DFT results

At the r2SCAN meta-GGA level, the (100) surface of Hf3Zr2Mn in Cmmm (7.3-Å-thick slab) shows a density of states within about 0.2 eV of the Fermi level of 1.467 states/eV per atom.
According to r2SCAN+SOC, the (101) surface of AuAgIn4 in P4/mmm (3.8-Å-thick slab) has a density of states within about 0.2 eV of the Fermi level of 0.402 states/eV per atom.
According to MEAM (force field), CoPd2 in C2/m (remark: without LO-TO splitting) has a highest zone-center phonon of 307 cm⁻¹.
According to DFT (PBEsol), the (010) surface of Ta2Co3Cu3 in Cm (3.6 Å film) has a magnetic moment of 0.2 μB per atom.
At the r2SCAN+rVV10 level, the (010) surface of Mn2ZrWO8 in Cmmm (3.5-Å-thick slab) (remark: not the ground state) shows a magnetic moment of 0.7 μB per atom.
According to r2SCAN meta-GGA, LuLi4Ag in P6/mmm has a theoretical band gap of 0.0 eV.
According to HSE06 hybrid DFT, the (010) surface of Pd2In in Pnma (10.4-Å-thick slab) has a work function of 4.4 eV.
At the r2SCAN meta-GGA level, a neutral vacancy on the C sublattice (site 6 of 6) in Nb3WV2C6 in Pm (24 atoms per supercell, pure elements as reference) shows a formation energy of 0.2 eV.
According to PET-OMAD-S (machine-learned potential), MgTaIr2 in P4/mmm has a shear modulus (Hill average) of 85.38 GPa, a Young's modulus (Hill average) of 219.9 GPa, an elastic constant C11 of 295.5 GPa, an elastic constant C12 of 114.3 GPa, an elastic constant C13 of 132.8 GPa and an elastic constant C33 of 214.2 GPa.
According to DFT (PBEsol), a neutral vacancy on the Hg sublattice (site 5 of 5) in Hg5ZnTe6 in P3m1 (48 atoms per supercell, pure elements as reference) (remark: doubtful) has a formation energy of 1.5 eV.
At the r2SCAN meta-GGA level, LiNbO3-type magnesium titanium trioxide shows a theoretical band gap of 3.9 eV. In the lab, MgTiO3 (R-3) shows a band gap of 3.7 eV (298 K).
At the r2SCAN meta-GGA level, an Ag atom occupying an In lattice site (8-fold site) in IrIn3 in P4_2/mnm (1 out of 24) shows a substitution energy of 0.0 eV.
At the DFT (PBEsol) level, the (110) surface of Sc4AsSe4 in I4/m (12.0 Å film) shows a density of states within about 0.2 eV of the Fermi level of 0.277 states/eV per atom.
According to HSE06+D3, a two-dimensional (2D) nanosheet of SrS2O6 (strontium dithionate) in R3 (thickness of 4 layers) (remark: doubtful: the cells may differ in a second way, such as a distortion that only some of them made, so their differences needn't come from the stated change) has a theoretical band gap of 7.1 eV.
According to r2SCAN+SOC, an As atom occupying a Ti lattice site in B2 TiRu (1 out of 16) has a density of states within about 0.4 eV of the Fermi level of 0.253 states/eV per atom.
At the SevenNet-l3i5 (machine-learned potential) level, BaAg2GeSe2S2 in Fmm2 shows a volume of 26 Å³ per atom.
According to r2SCAN+rVV10, the (010) surface of Rb2NaMnO4 in P21/m (11.9 Å film) has a magnetic moment of 0.2 μB per atom.
At the r2SCAN meta-GGA level, a neutral vacancy on the La sublattice in LiLa2SbO6 in P2_1/c (40 atoms per supercell, pure elements as reference) shows a formation energy of 13.9 eV.
According to DFT (PBEsol), a B atom occupying a C lattice site (site 1 of 3) in Ge2Si3C3 in Pm (1 out of 12) has a density of states within about 0.4 eV of the Fermi level of 0.137 states/eV per atom.
According to SOGGA, Sc5SnTe5 in C2/m has a density of states within about 0.4 eV of the Fermi level of 0.319 states/eV per atom.
According to PET-OMat-S (machine-learned potential), CoRhSb4 in Pc has a volume of 22 Å³ per atom.
According to HSEsol, a Sn atom occupying a Mg lattice site in MgMnP in P4/nmm (1 out of 8) has a density of states within about 0.4 eV of the Fermi level of 0.211 states/eV per atom, a spin polarisation near the Fermi level of -68.99 %, a net spin moment of the cell of 31.99 μB and a largest spin moment on one atom of 3.940 μB.
According to PBEsol+DMFT, Fe4Pt3Ni5 in Amm2 has a largest lasting moment of a d shell in the paramagnet of 2.637 μB and a largest instantaneous moment of a d shell of 2.841 μB.
At the MACE-MPA-0 (machine-learned potential) level, Co3Pt3Ni in R3m shows a shear modulus (Hill average) of 88.16 GPa, a Young's modulus (Hill average) of 234.1 GPa, an elastic constant C11 of 390.5 GPa, an elastic constant C12 of 175.4 GPa, an elastic constant C13 of 143.4 GPa and an elastic constant C33 of 343.1 GPa.
At the r2SCAN+SOC level, ordered Sn0.6Ge0.4 in F222 shows a density of states within about 0.4 eV of the Fermi level of 0.061 states/eV per atom.
According to r2SCAN+D3(BJ), WMoS3Se in C2/m has a hole mass (harmonic mean over directions) of 0.779 m_e.
At the r2SCAN+SOC level, the (001) surface of Mo3Pt2N in P4_132 (8.5-Å-thick slab) (remark: doubtful: it includes the strain energy of another functional's geometry) shows a surface energy of 2.8 J/m².
According to DFT-LDA, a neutral Ge-on-Si antisite in MoGeSi in P4/nmm (24-atom cell, from the pure elements) (remark: doubtful: it includes the strain energy of another functional's geometry) has a formation energy of 0.6 eV.
At the r2SCAN+SOC level, the (001) surface of YAgS2 in P-421m (8.2 Å film) shows a surface energy of 0.6 J/m².
At the DFT (PBEsol) level, Ta substituting for Mo in Mg2Mo3O8 in P63mc (1 in 6) (remark: doubtful: this method may have relaxed the cell to another structure than the given one) shows a substitution energy of -1.5 eV.
According to DFT (PBEsol), a (101) film of TaAu (about 8 Å thick ({221} on the underlying cubic axes), with Cu for the outermost Au) has a density of states within about 0.2 eV of the Fermi level of 0.624 states/eV per atom.
According to DFT (PBEsol), the (001) surface of Ta2RuPt in C2/m (9.7-Å-thick slab) has a surface energy of 2.5 J/m².